α-cristobalite SiO2(101) surface with 4.9 single silanol groups per nm², O atom (in a molecule with no bond to the surface; bonded to H and C; donating an H bond to O) of intact adsorbed tBuCOOH, areal coverage of 0.61 per square nanometer by PBEsol ΔSCF on r2SCAN+rVV10 geometries (remark: its lab check passed, but had no case like this) -> O 1s binding energy (referenced to the vacuum level of the adsorbate-free surface, calibrated to one measured line) 539.32 eV, O 1s binding energy shift relative to the substrate peak 1.38 eV